- AuPt2Mg6 in P-3m1, #164: r2SCAN meta-GGA ρλ figure of merit along the worst transport axis 19.3 ×10⁻¹⁶ Ω m²
- ZnAg2Ba2 in C2/m, #12: r2SCAN meta-GGA ρλ figure of merit along the worst transport axis 42.6 ×10⁻¹⁶ Ω m²
- HfZn2Al3 in Cmmm: r2SCAN meta-GGA ρλ figure of merit along the worst transport axis 19.4 ×10⁻¹⁶ Ω m²
- Sc2Pt2Ga3Si in Cm: r2SCAN meta-GGA ρλ figure of merit along the worst transport axis 39.7 ×10⁻¹⁶ Ω m²
- SnHf2B in P63/mmc, #194: r2SCAN meta-GGA ρλ figure of merit along the worst transport axis 67.6 ×10⁻¹⁶ Ω m²
- Ir3SrSi2 in Imma, #74: r2SCAN meta-GGA ρλ figure of merit along the worst transport axis 44.8 ×10⁻¹⁶ Ω m²
- Y8Te in P-62m, #189: r2SCAN meta-GGA ρλ figure of merit along the worst transport axis 73.3 ×10⁻¹⁶ Ω m²
- CuRh5Zr6 in Immm, #71: r2SCAN meta-GGA ρλ figure of merit along the worst transport axis 11.4 ×10⁻¹⁶ Ω m²
- InCu2Se2S in Cc, #9: r2SCAN meta-GGA ρλ figure of merit along the worst transport axis 36.7 ×10⁻¹⁶ Ω m²
- Pd3Ti2Sb in C2/m, #12: r2SCAN meta-GGA ρλ figure of merit along the worst transport axis 28.6 ×10⁻¹⁶ Ω m², charge-current spin polarization P_j 12 %
- Al2Ti3Hf3 in Pmmm, #47: r2SCAN meta-GGA ρλ figure of merit along the worst transport axis 21.4 ×10⁻¹⁶ Ω m²
- La2CrPt3As4 in P-4m2: r2SCAN meta-GGA ρλ figure of merit along the worst transport axis 114 ×10⁻¹⁶ Ω m²
- Pd3Ba4Si in Pmm2, #25: r2SCAN meta-GGA ρλ figure of merit along the worst transport axis 115 ×10⁻¹⁶ Ω m²
- La7Pt2Au2 in Imm2: r2SCAN meta-GGA ρλ figure of merit along the worst transport axis 39.5 ×10⁻¹⁶ Ω m², charge-current spin polarization P_j 7 %
- YMg5Ni in Cmcm: r2SCAN meta-GGA ρλ figure of merit along the worst transport axis 26.9 ×10⁻¹⁶ Ω m²
- ZrHf2Sc3N6 in C2/m, #12: r2SCAN meta-GGA ρλ figure of merit along the worst transport axis 11.8 ×10⁻¹⁶ Ω m²
- RhTaGe in P-6m2, #187: r2SCAN meta-GGA ρλ figure of merit along the worst transport axis 37.2 ×10⁻¹⁶ Ω m²
- Pd2InSi in P21/c: r2SCAN meta-GGA ρλ figure of merit along the worst transport axis 31.3 ×10⁻¹⁶ Ω m²
- Rh7Y3P4 in C2/m, #12: r2SCAN meta-GGA ρλ figure of merit along the worst transport axis 23.6 ×10⁻¹⁶ Ω m²
- Th4GeTe4 in C2/m, #12: r²SCAN+rVV10 ρλ figure of merit along the worst transport axis 109 ×10⁻¹⁶ Ω m²
- Cu5Mg in Cmmm, #65: r2SCAN meta-GGA ρλ figure of merit along the worst transport axis 8.13 ×10⁻¹⁶ Ω m²
- Ni3Sb2 in Ibam, #72: r2SCAN meta-GGA ρλ figure of merit along the worst transport axis 18.8 ×10⁻¹⁶ Ω m²
- AlGa2Ta in I-4m2, #119: r2SCAN meta-GGA ρλ figure of merit along the worst transport axis 61.0 ×10⁻¹⁶ Ω m²
- RuCo2La8 in C2/m, #12: r2SCAN meta-GGA ρλ figure of merit along the worst transport axis 40.2 ×10⁻¹⁶ Ω m²
- CrTa4 in I4/m, #87: r2SCAN meta-GGA ρλ figure of merit along the worst transport axis 10.2 ×10⁻¹⁶ Ω m²
- AuNb in Cmme, #67: r2SCAN meta-GGA ρλ figure of merit along the worst transport axis 13.7 ×10⁻¹⁶ Ω m²
- Bi2SnRh3 in Cmcm, #63: r2SCAN meta-GGA ρλ figure of merit along the worst transport axis 15.4 ×10⁻¹⁶ Ω m²
- ThRhH6 in R-3m: r2SCAN meta-GGA ρλ figure of merit along the worst transport axis 19.2 ×10⁻¹⁶ Ω m²
- AlCo2B2 in P4/mbm, #127: r2SCAN meta-GGA ρλ figure of merit along the worst transport axis 22.3 ×10⁻¹⁶ Ω m²
- ZrScSe3 in C2/m, #12: r2SCAN meta-GGA ρλ figure of merit along the worst transport axis 39.8 ×10⁻¹⁶ Ω m²
- Ni6ScAs4 in P-6m2, #187: r2SCAN meta-GGA ρλ figure of merit along the worst transport axis 21.4 ×10⁻¹⁶ Ω m²
- La2AsTe in R-3m, #166: r²SCAN+rVV10 ρλ figure of merit along the worst transport axis 27.7 ×10⁻¹⁶ Ω m²